formula  space group  system  theory  computed minimum direct band gap [eV]
ordered Ge₀.₂₅Si₀.₇₅O₂  C2  under uniaxial strain of -1% in the [001] direction  SCAN  5.412
InHF2  P4/mmm  +3% biaxial strain in the (001) plane  GW (G₀W₀@PBE)  3.994